DFT results

HSEsol gives Gd3Pt2AuIn3 (space group P-62m) a net magnetic moment of 2.39 μB per atom.
optB88-vdW+U gives plutonium(III) oxysulfide (Pu2O2S) (space group P-3m1) (+0.8% uniaxial strain along [0001]) a net magnetic moment of 2.00 μB per atom.
LDA (VWN) predicts that NiRhPdGa (space group F-43m) has a net magnetic moment of 0.17 μB per atom.
optB88-vdW predicts that Cs2CrBr6 (space group Fm-3m) has a net magnetic moment of 0.26 μB per atom.
HSE06 predicts that FeCoPd4Ni5 (space group Cm) (-1.5% biaxial strain in the (001) plane) has a net magnetic moment of 1.02 μB per atom.
r²SCAN predicts that SmCoSi (space group P4/nmm) (at 6 GPa) has a net magnetic moment of 2.04 μB per atom.
HSE06 predicts that K2BaMnV2O8 (space group P-3m1) has a net magnetic moment of 0.36 μB per atom.
HSE06 gives Mn2Fe3Al4 (space group P-3m1) (at 8 GPa) (remark: doubtful) a net magnetic moment of 1.15 μB per atom.
TASK gives Mo2V2STe7 (space group P3m1) (+1% uniaxial strain along [0001], other dimensions held) a net magnetic moment of 0.18 μB per atom.
r²SCAN+SOC gives FeIr2Zn (space group P4/mmm) (+2% biaxial strain in the (001) plane) a net magnetic moment of 0.00 μB per atom.
PBEsol predicts that CoPtNi (space group P3m1) (-1.5% biaxial strain in the (11-20) plane) has a net magnetic moment of 0.91 μB per atom.
rVV10 gives PuOI (space group P4/nmm) a net magnetic moment of 1.67 μB per atom.
LDA predicts that Y2CoPt (space group P4/mmm) has a net magnetic moment of 0.04 μB per atom.
r²SCAN predicts that CoAg (space group R-3m) (-0.8% biaxial strain in the (0001) plane) has a net magnetic moment of 0.93 μB per atom.
r²SCAN gives MnAu2Ag6 (space group P-1) (-1% uniaxial strain along [100]) a net magnetic moment of 0.49 μB per atom.
PBEsol gives SrOsF6 (space group R-3) (on the lattice of BaOsF6) a net magnetic moment of 0.25 μB per atom.
HSE06 predicts that Co2VSi2 (space group I4/mmm) (on the lattice of Co2ZrSi2) has a net magnetic moment of 0.60 μB per atom.
r²SCAN+rVV10 gives alpha-MnMoO4-type CrVO4 (space group C2/m) a net magnetic moment of 0.50 μB per atom.
optB88-vdW predicts that VCrFe4 (space group F-43m) (remark: doubtful) has a net magnetic moment of 1.55 μB per atom.
LDA (VWN) gives Rh3Ni2Cu (space group P3m1) a net magnetic moment of 0.33 μB per atom.
DD-r²SCANH gives RaMnTeO6 (space group P312) (at 2 GPa) a net magnetic moment of 0.33 μB per atom.
r²SCAN gives PtCo2Ni2Al5 (space group R3m) (remark: doubtful) a net magnetic moment of 0.30 μB per atom.
r²SCAN+rVV10 gives MnIrPt6 (space group I4/mmm) (+1.2% biaxial strain in the (001) plane) a net magnetic moment of 0.00 μB per atom.
r²SCAN gives Ce2Ir3PdSi4 (space group P-4m2) a net magnetic moment of 0.15 μB per atom.
vdW-DF2 gives PbNiC2O6 (space group R-3m) (at 2.5 GPa) a net magnetic moment of 0.20 μB per atom.
MS1 gives Ru2Ir9Co (space group P4/mmm) (-2.4% biaxial strain in the (001) plane) (remark: doubtful) a net magnetic moment of 0.11 μB per atom.
HSE06 predicts that RaCrS2 (space group P4/nmm) (+4.5% biaxial strain in the (001) plane, other dimensions held) has a net magnetic moment of 1.00 μB per atom.
PBEsol predicts that LaMn2GeSi (space group I4mm) (spins alternating (001) planes) has a net magnetic moment of 0.00 μB per atom.
HSE03 predicts that TiVO4 (space group Pmc2_1) (-0.75% biaxial strain in the (001) plane) has a net magnetic moment of 0.17 μB per atom.
LDA predicts that Fe6BGe2 (space group P-62m) has a net magnetic moment of 1.31 μB per atom.
HSE06 predicts that Fe3GaN (space group Cmcm) (+1.5% biaxial strain in the (001) plane, other dimensions held) has a net magnetic moment of 1.93 μB per atom.
mBEEF predicts that V4CrCo3 (space group P4/mmm) has a net magnetic moment of 0.66 μB per atom.